Simulation summary

Formula & Case & Theory & Remark & Result \\
\hline
the aqueous cleavage of the Si-H bond of Si(GeH3)(OH)2-H (a cluster model of SiGe) by F⁻ & 3 further explicit waters, etchant at 1 mol/L, associative path & PBE0-D3(BJ)/SMD//B3LYP-D4 & this method missed its lab check & Gibbs energy of activation at 25 °C taken as the largest increase from the reactants or any preceding minimum 66.9 kJ/mol; common logarithm of the transition-state theory (TST) rate per bond per second in 1 molar etchant at 25 °C 1.1 \\
Si–O bond cleavage in Si(OSiH$_{3}$)$_{2}$F-OSiH$_{3}$ (SiO$_{2}$ cluster model) by two HF molecules in aqueous solution & 3 additional explicit water molecules, 1 M preassociated etchant, associative pathway & PBE0-D3(BJ)/SMD//B3LYP-D4 & this method missed its lab check & Gibbs energy of activation at 25 °C taken as the largest increase from the reactants or any preceding minimum 65.8 kJ/mol; log10 of the per-bond transition state theory rate in s⁻¹ at 25 °C with 1 M preformed etchant complex 1.3 \\
the aqueous cleavage of the Si-N bond of Si(NHSiH3)2F-NHSiH3 (a cluster model of silicon nitride) by HF2⁻ & 3 further explicit waters, etchant at 1 mol/L, associative path & PBE0-D3(BJ)/SMD//B3LYP-D4 & this method missed its lab check; ωB97M-V's Si-N barriers are far below those from measured etch rates & Gibbs energy of activation at 25 °C taken as the largest increase from the reactants or any preceding minimum 45.7 kJ/mol; common logarithm of the transition-state theory (TST) rate per bond per second in 1 molar etchant at 25 °C 4.8 \\
Si–O bond cleavage in Si(OH)$_{3}$-OHf(OH)$_{3}$ (hafnium silicate cluster model) by HF in aqueous solution & 3 extra explicit H2O, [etchant] = 1 M, associative alternative to the lowest pathway found & r2SCAN-D4/SMD//B3LYP-D4 & this method missed its lab check; the metal has fewer neighbors than in many solids, so may react far more easily than its film; the metal may hold too few waters; forms with a further bridge, which can be much lower, were left out & Gibbs energy of activation at 25 °C taken as the largest increase from the reactants or any preceding minimum 66.5 kJ/mol \\
aqueous cleavage of the Si-N bond of SiF2-NH in the ring SiF2NH(SiH2NH)2 (a cluster model of silicon nitride) by HF with H3O⁺ & 3 additional explicit water molecules, 1 M preassociated etchant, associative pathway & PBE0-D3(BJ)/SMD//B3LYP-D4 & this method missed its lab check; rough, as its top isn't a saddle; ωB97M-V's Si-N barriers are far below those from measured etch rates & Gibbs energy of activation at 25 °C taken as the largest increase from the reactants or any preceding minimum 33.0 kJ/mol; log10 of the per-bond transition state theory rate in s⁻¹ at 25 °C with 1 M preformed etchant complex 7.0 \\
reaction Si(SiH$_{3}$)$_{2}$(OH)-SiH$_{3}$ + OH⁻ (Si-Si cleavage, aqueous, Si cluster model) & 1 further explicit water, etchant at 1 mol/L, associative path & LC-ωPBE-D3(BJ)/SMD//B3LYP-D4 & this method missed its lab check; with so few waters the separated reactants lie too high, so the etchant seems too reactive & Gibbs energy of activation at 25 °C taken as the largest increase from the reactants or any preceding minimum 59.6 kJ/mol; common logarithm of the transition-state theory (TST) rate per bond per second in 1 molar etchant at 25 °C 2.4 \\
aqueous cleavage of the Si-O bond of SiH-O at a corner of the cage Si4O6, whose other corners bear H (a cluster model of hydrogen silsesquioxane) by OH⁻ & associative attack at 1 molar etchant, with 3 more water molecules included explicitly & ωB97M-V/C-PCM//B3LYP-D4 & this method missed its lab check; rough, as its top isn't a saddle & Gibbs energy of activation at 25 °C taken as the largest increase from the reactants or any preceding minimum 48.6 kJ/mol; common logarithm of the transition-state theory (TST) rate per bond per second in 1 molar etchant at 25 °C 4.3 \\
HF attack on Si(OH)$_{3}$-CH$_{2}$SiH$_{3}$ (a cluster representing SiC or SiCO) in water leading to Si–C cleavage & no further explicit waters, etchant at 1 mol/L, associative path & r2SCAN-D4/SMD//B3LYP-D4 & this method missed its lab check & Gibbs energy of activation at 25 °C taken as the largest increase from the reactants or any preceding minimum 138.9 kJ/mol; common logarithm of the transition-state theory (TST) rate per bond per second in 1 molar etchant at 25 °C -11.5 \\
oxidation of the Ge–Si linkage in the SiGe model compound Ge(SiH$_{3}$)(OH)$_{2}$–SiH$_{3}$ with AcOOH in H2O & pathway other than the lowest located, oxidation via two or more elementary steps, 3 additional waters treated explicitly, 1 molar etchant & LC-ωPBE-D3(BJ)/SMD//B3LYP-D4 & this method missed its lab check; ωB97M-V's barriers for Ge and SiGe are far above those from measured etch rates & Gibbs energy of activation at 25 °C taken as the largest increase from the reactants or any preceding minimum 96.1 kJ/mol \\
H$_{3}$O⁺-assisted cleavage of the Si–O bond by HF in water for the SiF$_{3}$-OSiF$_{3}$ cluster model of SiO$_{2}$ & 3 additional explicit water molecules, 1 M preassociated etchant, associative pathway & ωB97M-V/SMD//B3LYP-D4 & this method missed its lab check; rough, as its top isn't a saddle & Gibbs energy of activation at 25 °C taken as the largest increase from the reactants or any preceding minimum 31.9 kJ/mol; log10 of the per-bond transition state theory rate in s⁻¹ at 25 °C with 1 M preformed etchant complex 7.2 \\
the aqueous cleavage of the Si-As bond of SiH2(OH)-AsH2 (a cluster model of arsenic-doped silicon) by F⁻ & 3 further explicit waters, etchant at 1 mol/L, associative path & LC-ωPBE-D3(BJ)/SMD//B3LYP-D4 & this method missed its lab check & Gibbs energy of activation at 25 °C taken as the largest increase from the reactants or any preceding minimum 51.8 kJ/mol; common logarithm of the transition-state theory (TST) rate per bond per second in 1 molar etchant at 25 °C 3.7 \\
aqueous oxidation of the Si-Si bond of SiH2(SiH3)-SiH3 (a cluster model of silicon) by H2O2 with F⁻ & 3 more explicit waters, c(etchant) = 1 mol/L, etchant preassembled, oxidation in multiple steps & ωB97M-V/SMD//B3LYP-D4 & this method missed its lab check & Gibbs energy of activation at 25 °C taken as the largest increase from the reactants or any preceding minimum 106.0 kJ/mol; log10 of the per-bond transition state theory rate in s⁻¹ at 25 °C with 1 M preformed etchant complex -5.8 \\
the aqueous cleavage of the W-O bond of WO2(OH)-OWO2OH (a cluster model of WO3) by H3PO4 & 3 further explicit waters, etchant at 1 mol/L, a path on which the metal first binds the new group & PBE0-D3(BJ)/SMD//B3LYP-D4 & this method missed its lab check; rough, as its top isn't a saddle; the metal has fewer neighbors than in many solids, so may react far more easily than its film; the metal may hold too few waters; ωB97M-V's barriers on metals are below measured ones; forms with a further bridge, which can be much lower, were left out & Gibbs energy of activation at 25 °C taken as the largest increase from the reactants or any preceding minimum 23.1 kJ/mol; common logarithm of the transition-state theory (TST) rate per bond per second in 1 molar etchant at 25 °C 8.7 \\
HF-mediated Si–N bond cleavage in the Si(NHSiH$_{3}$)(OH)$_{2}$-NHSiH$_{3}$ cluster model of SiN_x in water & 3 extra explicit H2O, [etchant] = 1 M, associative alternative to the lowest pathway found & ωB97M-V/SMD//B3LYP-D4 & this method missed its lab check; ωB97M-V's Si-N barriers are far below those from measured etch rates & Gibbs energy of activation at 25 °C taken as the largest increase from the reactants or any preceding minimum 64.1 kJ/mol \\
the aqueous cleavage of the Si-C bond of Si(OH)3-CH2SiH3 (a cluster model of SiC or SiCO) by OH⁻ & no further explicit waters, etchant at 1 mol/L, associative path & ωB97M-V/C-PCM//B3LYP-D4 & this method missed its lab check; with so few waters the separated reactants lie too high, so the etchant seems too reactive & Gibbs energy of activation at 25 °C taken as the largest increase from the reactants or any preceding minimum 69.7 kJ/mol; common logarithm of the transition-state theory (TST) rate per bond per second in 1 molar etchant at 25 °C 0.6 \\
aqueous cleavage of the In-O bond of In(OH)2(H2O)-OSn(OH)3 (a cluster model of an oxide of In, Ga, Zn or Sn, such as IGZO or ITO) by HCl & via initial addition of the incoming ligand to the metal, 1 M etchant as a preformed complex, 3 added explicit waters & LC-ωPBE-D3(BJ)/SMD//B3LYP-D4 & this method missed its lab check; the metal has fewer neighbors than in many solids, so may react far more easily than its film; the metal may hold too few waters; ωB97M-V's barriers on metals are below measured ones; forms with a further bridge, which can be much lower, were left out & Gibbs energy of activation at 25 °C taken as the largest increase from the reactants or any preceding minimum 45.7 kJ/mol; log10 of the per-bond transition state theory rate in s⁻¹ at 25 °C with 1 M preformed etchant complex 4.8 \\
reaction Si(SiH$_{3}$)$_{2}$(OH)-SiH$_{3}$ + HF$_{2}$⁻ (Si-Si cleavage, aqueous, Si cluster model) & 6 extra explicit H2O, [etchant] = 1 M, associative alternative to the lowest pathway found & LC-ωPBE-D3(BJ)/SMD//B3LYP-D4 & this method missed its lab check & Gibbs energy of activation at 25 °C taken as the largest increase from the reactants or any preceding minimum 99.5 kJ/mol \\
water attack on the SiN_x model cluster SiF$_{3}$-NHSiH$_{3}$ in the aqueous phase with rupture of the Si–N bond & associative reaction in pure water with 3 more waters included explicitly & DLPNO-CCSD(T)/CBS//B3LYP-D4 plus ωB97M-V/SMD solvation & this method missed its lab check; ωB97M-V's Si-N barriers are far below those from measured etch rates & Gibbs energy of activation at 25 °C taken as the largest increase from the reactants or any preceding minimum 30.8 kJ/mol; log10 of the reaction rate per bond in 1/s from the Eyring equation for pure water at 25 °C 7.4 \\
Si-C bond-breaking step in wet etching of low-k SiCOH (modeled by the SiF$_{3}$-CH$_{3}$ cluster) by HF in water & 6 extra explicit H2O, [etchant] = 1 M, associative alternative to the lowest pathway found & r2SCAN-D4/SMD//B3LYP-D4 & this method missed its lab check & Gibbs energy of activation at 25 °C taken as the largest increase from the reactants or any preceding minimum 131.2 kJ/mol \\
aqueous cleavage of the Si-O bond of Si(OH)3-OSO2OH (a cluster model of SiO2 in sulfuric acid) by OH⁻ & associative attack at 1 molar etchant, with 3 more water molecules included explicitly & ωB97M-V/C-PCM//B3LYP-D4 & this method missed its lab check & Gibbs energy of activation at 25 °C taken as the largest increase from the reactants or any preceding minimum 49.2 kJ/mol; common logarithm of the transition-state theory (TST) rate per bond per second in 1 molar etchant at 25 °C 4.2 \\
the aqueous cleavage of the Si-O bond of Si(OH)3-OSi(OH)3 (a cluster model of SiO2) by H2O2 (keeping its O-O bond) & 3 further explicit waters, etchant at 1 mol/L, associative path & ωB97M-V/C-PCM//B3LYP-D4 & this method missed its lab check & Gibbs energy of activation at 25 °C taken as the largest increase from the reactants or any preceding minimum 77.0 kJ/mol; common logarithm of the transition-state theory (TST) rate per bond per second in 1 molar etchant at 25 °C -0.7 \\
Si nitride Si-N bond cleavage by OH⁻ (SiF$_{3}$-NH$_{2}$ cluster, aqueous phase) & associative attack at 1 molar etchant, with 3 more water molecules included explicitly & ωB97M-V/C-PCM//B3LYP-D4 & this method missed its lab check; ωB97M-V's Si-N barriers are far below those from measured etch rates & Gibbs energy of activation at 25 °C taken as the largest increase from the reactants or any preceding minimum 38.0 kJ/mol; common logarithm of the transition-state theory (TST) rate per bond per second in 1 molar etchant at 25 °C 6.1 \\
the aqueous cleavage of the Si-N bond of Si(NH2)2(OH)-NHSiH3 (a cluster model of silicon nitride) by water (helped by NH4⁺) & 3 further explicit waters, etchant at 1 mol/L, associative path & r2SCAN-D4/SMD//B3LYP-D4 & this method missed its lab check; ωB97M-V's Si-N barriers are far below those from measured etch rates & Gibbs energy of activation at 25 °C taken as the largest increase from the reactants or any preceding minimum 40.4 kJ/mol; common logarithm of the transition-state theory (TST) rate per bond per second in 1 molar etchant at 25 °C 5.7 \\
Si-Si oxidation by H$_{2}$O$_{2}$(aq) at SiH(OH)-Si (edge of H-passivated Si10 cage, Si(100) cluster model) & 3 additional explicit water molecules, 1 M etchant, stepwise oxidation & PBE0-D3(BJ)/SMD//B3LYP-D4 & this method missed its lab check & Gibbs energy of activation at 25 °C taken as the largest increase from the reactants or any preceding minimum 75.8 kJ/mol; common logarithm of the transition-state theory (TST) rate per bond per second in 1 molar etchant at 25 °C -0.5 \\